DFT results

Nb2AlC MAX phase, neutral Nb vacancy, periodic cell with 32 atoms / DFT (r2SCAN) / N(E) within ~0.4 eV of E_F 0.367 states/eV per atom
orthorhombic Sn [Cmce, no. 64], Pb on a lattice site (11-fold site), doped with 12.5% lead / MS2 / N(E) within ~0.4 eV of E_F 0.547 states/eV per atom
tetragonal TiRu2Al [P4/mmm, no. 123], neutral Ru vacancy, periodic cell with 32 atoms / DFT (LDA) (remark: doubtful) / N(E) within ~0.4 eV of E_F 0.535 states/eV per atom
orthorhombic VB2 [Cmmm, no. 65] / DFT-PBE / N(E) within ~0.4 eV of E_F 0.386 states/eV per atom
orthorhombic LaNiPt4 [Cmmm, no. 65] / optB88-vdW / N(E) within ~0.4 eV of E_F 0.840 states/eV per atom / excess enthalpy over a mechanical mixture of P6/mmm LaNi5 and P6/mmm LaPt5 -46.22 meV atom⁻¹
rutile VO2 [P42/mnm] / DFT (r2SCAN) / N(E) within ~0.4 eV of E_F 0.724 states/eV per atom
D022 TaAl3 [I4/mmm], neutral Ta vacancy, 36-atom cell / DFT-PBE / N(E) within ~0.4 eV of E_F 0.237 states/eV per atom
tetragonal Ge2SiC [P-4m2, no. 115] / DFT-PBEsol / N(E) within ~0.4 eV of E_F 0.096 states/eV per atom
rhombohedral LaPdCu4 [R3m, no. 160], neutral Pd vacancy, periodic cell with 24 atoms / DFT-PBE (remark: doubtful) / N(E) within ~0.4 eV of E_F 0.447 states/eV per atom
trigonal Al2Ni [P-3m1, no. 164], neutral H interstitial, periodic cell with 27 atoms / RPBE / N(E) within ~0.4 eV of E_F 0.407 states/eV per atom
FeCoNi [P3m1], Zn substituting for Fe, 1 in 9 / DFT (r2SCAN) / N(E) within ~0.4 eV of E_F 0.911 states/eV per atom / spin polarisation of the electronic states near the Fermi level -69.59 % / net spin magnetic moment per cell 45.14 Bohr magnetons / max. atomic spin moment m_s 2.898 Bohr magnetons
trigonal AuAg2 [P-3m1, no. 164] / PBEsol+D3 (remark: doubtful) / N(E) within ~0.4 eV of E_F 0.276 states/eV per atom